{"compound": "gas-phase dissociative ionization e⁻ + ZnMePh → ZnPh + CH3⁺ + 2 e⁻", "method": "B2GP-PLYP-D3(BJ)//ωB97X-D3(BJ)", "remark": "not checked against measurements", "reaction threshold energy from thermochemistry at 0 K [eV]": 12.85}
{"compound": "α-cristobalite SiO2(101) surface with 4.9 F atoms per nm²", "system": "Al atom (bonded to 3 Cl, and to F of the surface) of intact adsorbed AlCl3, 0.61 nm⁻² coverage", "method": "r²SCAN ΔSCF on r²SCAN+rVV10 geometries", "remark": "its lab check passed, but had no case like this; its calibration, in a metal, may not carry over", "binding energy E_b of the aluminum 2p3/2 level with respect to the vacuum level of the surface without adsorbates (calibrated to one measured line) [eV]": 81.56}
{"compound": "reactant complex of the gas-phase reaction MoO2Br2 + Si(OH)(CH3)(OSiH3)2 → MoO2(OSi(CH3)(OSiH3)2)Br + HBr", "system": "singlet; second reactant: a molecular model of a silanol beside a methyl; surface modeled: a low-k organosilicate", "method": "ωB97X-D3(BJ)", "Mo–Br distance (bond broken in the reaction) [Å]": 2.44, "MBO(Mo–Br) for the bond broken during the reaction": 0.95, "H–O distance (bond broken in the reaction) [Å]": 0.97, "MBO(H–O) for the bond broken during the reaction": 0.90, "Mo–O separation for the bond created by the reaction [Å]": 2.41, "Mayer bond order for the molybdenum–oxygen bond established in the course of the reaction": 0.22}
{"compound": "tetragonal P42/nmc ZrO2 with Y and Ta substituting 6.25% and 6.25% of the cations, respectively", "system": "on a (001) polar-phase template at 0% epitaxial strain, in its own energetically favored orientation, one Zr28Y2Ta2O64 quasirandom configuration", "method": "r²SCAN+rVV10", "effective coordination number around O": 3.1, "mean bond length of oxygen atoms [Å]": 2.137}
{"compound": "4H-SiC", "space_group": "P63mc", "system": "substitutional Rh on the Si site (Rh_Si), Si(h) site, total magnetization 2 μ_B (q = -1) and 3 μ_B (q = -2)", "method": "DD-r²SCAN", "total mass-weighted distortion ΔQ (-1/-2) [amu^½ Å]": 0.60, "maximum atomic displacement between charge states -1 and -2 [Å]": 0.08}
{"compound": "hydroxylated monoclinic HfO2 (-111) surface with 2.3 terminal OH/nm² and 2.3 bridging OH/nm²", "system": "etch step *Hf + *OH + HF(g) → *Hf-F + H2O(g) (HF turning OH into H2O), simulation cell with a 1.31 nm² cross-section parallel to the surface", "method": "r²SCAN+rVV10", "remark": "not checked against measurements", "reactant adsorption energy before reaction (negative means binding) [eV]": -0.62, "ΔE (separated reactants → separated products) [eV]": -0.41, "lowest reaction energy found among the sites, separated reactants to separated products [eV]": -0.56, "reaction energy to the adsorbed products, referenced to the separated reactants, excluding desorption [eV]": -1.62}
{"compound": "additional Ru atom in F-doped silica glass (SiOF) with 7% F", "system": "ε_F = E_g/2, referenced to the VBM", "method": "PBEsol on r²SCAN geometries", "remark": "not checked against measurements; the glass is a bond-switching model", "preferred charge state [e]": 0.00}
{"compound": "bare W(110)", "system": "F atom (bonded to Si, and to W of the surface; F-Si 1.84 Å, F-surface W 2.12 Å; one of 2 alike) of intact adsorbed SiF4, coverage 0.88 per nm²", "method": "RPBE ΔSCF on r²SCAN+rVV10 geometries", "remark": "its lab check passed, but had no case like this; partly dissociated, with a bond stretched by over 18%; at best metastable, as a reacted form is lower", "binding energy of the F 1s photoemission line (zero at the Fermi level, calibrated using one measured line) [eV]": 684.73}
{"compound": "Si(100)-(2×1) passivated with one Cl per dimer atom (two per dimer)", "system": "etch step (*Si)2(*SiCl)Si• + IF5(g) → (*Si)2(*SiCl)SiF + IF4(g) (the dangling bond taking F from IF5), simulation cell with a 1.18 nm² cross-section parallel to the surface", "method": "r²SCAN+rVV10", "ZPE correction to the activation energy from the adsorbed state [eV]": -0.05, "difference in zero-point vibrational energy between the transition state and the separated reactants [eV]": -0.04, "ZPE correction to E_ads before reaction [eV]": 0.01, "zero-point contribution to the reaction energy with reactants and products both at infinite separation [eV]": -0.03}
{"compound": "an isolated pair of neutral Ge and Mo atoms", "system": "lowest electronic state found, the interaction energy over the bare nuclei's repulsion", "method": "scalar-relativistic r²SCAN", "remark": "not checked against measurements", "screening function at an interatomic distance of 2.2 Å": -0.000193}
{"compound": "single P atom adsorbed on a suspended h-BN monolayer", "method": "HSE", "remark": "such values missed their lab check", "transition level ε(+/0) measured from the VBM [eV]": 0.74, "(+1/0) charge transition level relative to the vacuum level [eV]": -5.83, "transition level ε(0/-) measured from the VBM [eV]": 4.12, "(0/-1) charge transition level relative to the vacuum level [eV]": -2.44}
{"compound": "Σ67 (972)[-111] symmetric tilt grain boundary in fcc Rh", "method": "r²SCAN + Landauer transport", "remark": "this method missed its lab check; may not be converged", "AR [fΩ m²]": 0.357, "1 − T̄ (T̄ = mean electron transmission probability) [%]": 45.2, "specific Landauer conductance (per unit area) [×10¹⁵ S/m²]": 1.267}
{"compound": "Σ51 (551)[1-10] symmetric tilt grain boundary in CsCl-type IrAl", "method": "r²SCAN", "remark": "not checked against measurements", "specific grain boundary energy [J m-2]": 1.328, "ΔV/A [Å]": 0.41}
{"compound": "F_O defect in amorphous InGaZnO4 with a low mass density of 5.24 g cm⁻³", "system": "O site originally coordinated by Ga (1.91 Å), Zn (1.95 Å) and In (2.17 Å), E_F at the CBM, referenced to ½F2 and ½O2", "method": "DD-PBE0", "remark": "a learned potential made the glass; not checked against measurements; one site in one model", "E^f (q = +1) [eV]": 0.02, "E^f (q = -1) [eV]": -0.79}
{"compound": "amorphous Si3N4 with 4.3 NH2 and 4.3 NH per nm²", "system": "reaction [C2H3O2]* + HfCp2Cl2 → Cl* + [C2H3O2]Hf(C5H5)2Cl (HfCp2Cl2 = dichlorobis(cyclopentadienyl)hafnium) at a full inhibitor layer of acetic acid (bound by AcOH + NH2* → C2H3O2* + NH3; 4.3 per nm²), less one molecule per cell,, 1.16 nm² cell", "method": "r²SCAN+rVV10", "remark": "one patch of a glass that a learned potential made; the slab has a lower form", "d_TS(Hf–O), reacting atoms [Å]": 2.80, "d_TS(Cl–Si), reacting atoms [Å]": 2.32, "d_TS(Hf–Cl), reacting atoms [Å]": 2.52, "d_TS(O–Si), reacting atoms [Å]": 2.24}
{"compound": "sinoite (Si2N2O)", "system": "N-site vacancy (V_N), charge 0, spin 1/2, about C1 symmetry, nucleus: O with 2 Si at 1.62 to 1.63 Å, 1.62 Å from the atom with the most spin", "method": "HSE", "remark": "a lower, rearranged state exists; the state is in doubt", "¹⁷O isotropic hyperfine coupling constant [MHz]": -45.3, "anisotropic part b of the ¹⁷O hyperfine interaction (A∥ = a_iso + 2b) [MHz]": -10.3, "¹⁷O quadrupole coupling constant [MHz]": -4.97, "quadrupolar asymmetry parameter η_Q": 0.28, "atomic spin population (Voronoi partitioning) [electrons]": 0.064, "local s-channel spin population (PAW-sphere projection) [electrons]": 0.005}
{"compound": "bare Mo(110) substrate", "system": "ordered monolayer of the sulfonic acid C12H26O3S (R-SO3H → RSO3* + ½ H2, R = dodecyl), 4.09 × 10¹⁴ molecules/cm², 2 per cell", "method": "r²SCAN+rVV10 on rev-vdW-DF2 geometries", "remark": "this kind of calculation missed its lab check; such changes were mostly too negative", "work function shift ΔΦ on coating [eV]": -2.98}
{"compound": "monoclinic ZrO2", "space_group": "P21/c", "system": "complex of an O-site vacancy and an O-site vacancy (V_O–V_O), charge -1, spin 1/2, on the O site with 4 Zr at a mean 2.21 Å and the O site with 4 Zr at a mean 2.21 Å, about Ci symmetry, nucleus: Zr with 6 O at 2.05 to 2.29 Å, 3.36 Å from the atom with the most spin, mean of 2 alike", "method": "HSE", "remark": "hardly checked against measurements for such a metal; much of the isotropic part may be the PAW potential's error; the isotropic part is numerically unsure by about 3 MHz; the orbital term is left out, and may be large; the isotropic part lacks core polarization", "zirconium-91 principal hyperfine coupling (smallest in magnitude) [MHz]": 9.57, "intermediate-magnitude principal value of the ⁹¹Zr hyperfine tensor [MHz]": 17.4, "⁹¹Zr hyperfine interaction tensor eigenvalue of greatest magnitude [MHz]": 21.1}
{"compound": "InAs:Bi (F-43m, N_Bi = 5.6×10²⁰ cm⁻³, 3.12% of As sites)", "system": "periodically arranged neutral impurities, cell dimensions from r2SCAN+rVV10 for the undoped crystal, no spin-orbit interaction", "method": "TASK on r²SCAN geometries", "remark": "not checked against measurements", "cell volume times rms matrix element of the dopant potential between conduction states separated by 0.90 Å⁻¹ and lying 1.27 eV from the band edge [eV Å³]": 64}
{"compound": "the gas-phase ion-pair formation e⁻ + ZrCl4 → ZrCl3⁺ + Cl⁻ + e⁻", "method": "CCSD(T)//ωB97X-D3(BJ)", "remark": "not checked against measurements", "reaction threshold energy from thermochemistry at 0 K [eV]": 9.24}
{"compound": "the gas-phase ion-pair formation e⁻ + SnHI3 → SnHI2⁺ + I⁻ + e⁻", "method": "B2GP-PLYP-D3(BJ)//ωB97X-D3(BJ)", "remark": "not checked against measurements", "reaction threshold energy from thermochemistry at 0 K [eV]": 7.14}
{"compound": "gaseous ScCl3(NH3)⁺", "system": "doublet, cation of: amminetrichloroscandium", "method": "ωB97X-D3(BJ)", "Hirshfeld charge q(Sc) [e]": 0.69, "min. signed Hirshfeld charge on one Cl atom [e]": -0.15, "highest net charge on an individual chlorine atom from Hirshfeld population analysis [e]": 0.04, "sum of Hirshfeld atomic charges over the NH3 ligand [e]": 0.39, "Sc Hirshfeld spin population": 0.00, "lowest spin population on an individual chlorine atom from Hirshfeld analysis": 0.00}
{"compound": "orthorhombic PtSi", "space_group": "Pnma", "system": "randomly distributed Si_Pt substitutional defects, 6.0 defects per 100 lattice sites, i.e. 12% of the Pt sublattice", "method": "GGA-PBEsol", "remark": "the perfect host distorts too; many defects may have changed form on relaxing", "typical nearest-neighbour Pt–Pt separation [Å]": 2.84, "typical nearest-neighbor distance from Pt to Si [Å]": 2.41, "typical nearest-neighbour Si–Si separation [Å]": 2.68}
{"compound": "cubic InCu4Ca", "space_group": "F-43m", "system": "crystal structure from r2SCAN", "method": "PBEsol + Boltzmann transport with a constant mean free path", "remark": "the same calculation in r2SCAN missed its lab check; the mean Hall coefficient's sign depends on the scattering that is assumed", "ordinary low-field Hall coefficient R_H at 295 K (negative for electrons) [×10⁻¹⁰ m³/C]": -0.015}